Nb-Mn-Fe compound Nb2MnFe3 (P6_3/mmc) by r2SCAN meta-GGA => bulk elastic modulus 164 GPa